Calculated properties

formula  symmetry  system  theory  conduction band minimum below the vacuum level [eV]
ZnIn$_{4}$P$_{4}$S (01-120)  R3m  top layer ZnIn$_{4}$P$_{4}$S, then ZnIn$_{4}$P$_{4}$S, from the bulk band edges  HSE06  3.98